r2SCAN+rVV10 run on Pb2Li2S3 (space group C2/m, monoclinic), neutral missing S atom finished: total magnetic moment change ΔM upon vacancy formation = 0.00 μB
r2SCAN run on YCu2O4 (space group C2/c), neutral O vacancy finished: total magnetic moment change ΔM upon vacancy formation = 0.00 μB
r2SCAN+rVV10 run on YSrO (space group C2/m, monoclinic), neutral missing O atom finished: total magnetic moment change ΔM upon vacancy formation = 0.00 μB
r2SCAN run on GeSi3 (space group P-4m2, tetragonal), neutral missing Si atom finished: total magnetic moment change ΔM upon vacancy formation = 1.88 μB
r2SCAN run on calcite-type AlBO3 (space group R-3c), neutral B vacancy finished: total magnetic moment change ΔM upon vacancy formation = 3 μB
r2SCAN+rVV10 run on BiSn2Zn2P3 (space group C2, monoclinic), neutral missing Zn atom finished: total magnetic moment change ΔM upon vacancy formation = 0.00 μB
r2SCAN+rVV10 run on Pd3Cs2Se4 (space group Fmmm, orthorhombic), neutral missing Pd atom finished: total magnetic moment change ΔM upon vacancy formation = 2 μB
r2SCAN run on K2TeS3 (space group P21/c), neutral S vacancy finished: total magnetic moment change ΔM upon vacancy formation = 0.00 μB
r2SCAN run on Sc3InS6 (space group R3), neutral In vacancy finished: total magnetic moment change ΔM upon vacancy formation = 0.99 μB
r2SCAN run on Cu3PtY4 (space group Pmm2, orthorhombic), neutral missing Y atom finished: total magnetic moment change ΔM upon vacancy formation = 0.00 μB
r2SCAN run on Ba3CaPb2O8 (space group Pm), neutral Pb vacancy finished: total magnetic moment change ΔM upon vacancy formation = 0.00 μB
r2SCAN+U run on MnNiAg2O4 (space group P2/m, monoclinic), neutral missing Mn atom finished: total magnetic moment change ΔM upon vacancy formation = 0.64 μB
r2SCAN run on Zr8CN2 (space group C2/m, monoclinic), neutral missing N atom finished: total magnetic moment change ΔM upon vacancy formation = 0.00 μB
r2SCAN run on Mo3BaSe3 (space group P63/m, hexagonal), neutral missing Se atom finished: total magnetic moment change ΔM upon vacancy formation = 0.00 μB
r2SCAN+rVV10 run on Be3ZnTe4 (space group I-42m, tetragonal), neutral missing Zn atom finished: total magnetic moment change ΔM upon vacancy formation = 0.00 μB
r2SCAN run on LiCo2Ni5 (space group P4/mmm), neutral Ni vacancy finished: total magnetic moment change ΔM upon vacancy formation = -0.73 μB
r2SCAN run on α-Al2O3 (space group R-3c, rhombohedral), neutral missing Al atom finished: total magnetic moment change ΔM upon vacancy formation = 3 μB
r2SCAN+rVV10 run on TaCu3Te4 (space group P-43m, cubic), neutral missing Te atom finished: total magnetic moment change ΔM upon vacancy formation = 0.00 μB
r2SCAN run on Be2Pt2Tb (space group I4/mmm, tetragonal), neutral missing Tb atom (remark: 4f moments left out) finished: total magnetic moment change ΔM upon vacancy formation = 0.00 μB
HSE06 run on ZnCd3S4 (space group P-43m, cubic), neutral missing S atom finished: total magnetic moment change ΔM upon vacancy formation = 0.00 μB
r2SCAN run on TiNiSi-type CoMnSi, neutral missing Co atom finished: total magnetic moment change ΔM upon vacancy formation = -1.11 μB
r2SCAN run on Bi3Sb (space group R3m, rhombohedral), neutral missing Bi atom finished: total magnetic moment change ΔM upon vacancy formation = 0.00 μB
r2SCAN run on manganotapiolite (Ta2MnO6), neutral missing O atom finished: total magnetic moment change ΔM upon vacancy formation = 0.00 μB
r2SCAN+rVV10 run on arsenopyrite-type RuSbTe (space group P21/c, monoclinic), neutral missing Te atom finished: total magnetic moment change ΔM upon vacancy formation = 0.00 μB